DFT results

Q: What does rigid-ion Morse (force field) give for zinc metagermanate (#72) (remark: doubtful: it relaxed to a cell whose proportions differ from the given one's by over 8%)?
A: The cell volume per atom is 13.9 Å^3/atom.

Task: estimate the BEEF-vdW result for Ag4Cu (C2/m).
Answer: DOS near EF (about ±0.2 eV) 0.262 states/eV per atom

Task: estimate the LDA result for a (100)-oriented surface of N2 O1 Zr2 (#139) (thickness t = 10.0 Å).
Answer: CBM depth below vacuum 3.04 eV

Q: What does r2SCAN give for N on the O site (N_O) (5-fold site) in Ca6 O8 Ti1 (#225) (doped with 6.25% nitrogen) (remark: doubtful: two programs disagree under PBEsol)?
A: The largest atomic spin magnetic moment is 0.509 μB.

Q: What does r2SCAN give for Al on the Sn site (Al_Sn) (4-fold site) in Mg2 Sn2 Sr1 (#67) (substitution level 1/12) (remark: doubtful: it includes the strain energy of another functional's geometry)?
A: The substitution energy is 0.52 eV.

Q: What does revTPSS give for a (001)-oriented surface of I1 Na1 O4 (#15) (thickness t = 8.8 Å) (remark: doubtful: it includes the strain energy of another functional's geometry)?
A: The surface energy σ is 0.13 J m-2.

Q: What does HISS give for a (100)-oriented surface of Pb3 S4 Se1 Sn2 (#107) (thickness t = 8.3 Å) (remark: doubtful: it includes the strain energy of another functional's geometry)?
A: The surface energy σ is 0.11 J m-2.

Q: What does HSE06 give for a thin film exposing the (001) face of Ge1 La4 Sb1 (~9 Å thick, indexed on the ordered crystal's axes, outermost Sb replaced by P)?
A: The calculated energy band gap is 0.00 eV.